## wurtzite ZnO with Mg on 25% of the cation sites, stress-free, one quasi-random Zn36Mg12O48 cell, single domain
r²SCAN results
remark: not checked against measurements
elastic constant C11: 207 GPa
elastic constant C12: 122 GPa
elastic constant C13: 107 GPa
elastic constant C33: 203 GPa
elastic constant C44: 42 GPa

## polar orthorhombic (Pca21) ZrO2 with Ce on 6.25% of the cation sites, (001) film at -3% biaxial strain, one quasi-random Zr30Ce2O64 cell, single domain, axis 1 the long one and 3 along the polarization as counted from fluorite
r2SCAN+rVV10 results
remark: not checked against measurements
elastic constant C11: 454 GPa
elastic constant C22: 382 GPa
elastic constant C33: 414 GPa
elastic constant C23: 160 GPa
elastic constant C13: 150 GPa
elastic constant C12: 216 GPa

## Be-substituted polar orthorhombic ZrO2 with Be on 3.12% of cation sites and 1.56% of the O sites vacant to compensate it, film orientation (111), biaxial strain +2%, alloy model: one Zr31BeO63 SQS, domain state: single, tensor axes: 1 = long axis, 3 = P direction from the fluorite reference
PBEsol results
remark: not checked against measurements
elastic constant C11: 271 GPa
elastic constant C22: 339 GPa
elastic constant C33: 342 GPa
elastic constant C23: 105 GPa
elastic constant C13: 81 GPa
elastic constant C12: 98 GPa

## Sb-substituted polar orthorhombic ZrO2 with Sb on 6.25% of cation sites and 1.56% of the O sites vacant to compensate it, fully relaxed (zero stress), one Zr30Sb2O63 SQS realization, single ferroelectric domain, Voigt axes 1 ∥ long lattice vector and 3 ∥ P counted from fluorite
LDA results
remark: not checked against measurements
elastic constant C11: 370 GPa
elastic constant C22: 357 GPa
elastic constant C33: 345 GPa
elastic constant C23: 122 GPa
elastic constant C13: 120 GPa
elastic constant C12: 153 GPa

## wurtzite AlN with Zn on 12.5% of the cation sites and Ti on 12.5% of the cation sites, stress-free, one quasi-random Al36Zn6Ti6N48 cell, single domain
LDA results
remark: not checked against measurements
elastic constant C11: 349 GPa
elastic constant C12: 151 GPa
elastic constant C13: 127 GPa
elastic constant C33: 290 GPa
elastic constant C44: 97 GPa

## Bi-substituted polar orthorhombic Hf0.5Zr0.5O2 with Bi on 18.8% of cation sites and 4.69% of the O sites vacant to compensate it, fully relaxed (zero stress), one Hf13Zr13Bi6O61 SQS realization, single ferroelectric domain, Voigt axes 1 ∥ long lattice vector and 3 ∥ P counted from fluorite
LDA results
remark: not checked against measurements; the polar phase is strongly distorted
elastic constant C11: 337 GPa
elastic constant C22: 318 GPa
elastic constant C33: 330 GPa
elastic constant C23: 128 GPa
elastic constant C13: 117 GPa
elastic constant C12: 144 GPa

## anion-substituted WZ Al0.75Sc0.25N ([P] = 8.33% of anions), fully relaxed, single Al36Sc12P4N44 SQS, single domain
PBEsol results
remark: not checked against measurements
elastic constant C11: 291 GPa
elastic constant C12: 146 GPa
elastic constant C13: 110 GPa
elastic constant C33: 223 GPa
elastic constant C44: 90 GPa

## calcium- and titanium-codoped wurtzite AlN, with 12.5% and 12.5% of cation sites occupied, respectively, fully relaxed, single Al36Ca6Ti6N48 SQS, single domain
r2SCAN+rVV10 results
remark: not checked against measurements
elastic constant C11: 310 GPa
elastic constant C12: 141 GPa
elastic constant C13: 116 GPa
elastic constant C33: 266 GPa
elastic constant C44: 95 GPa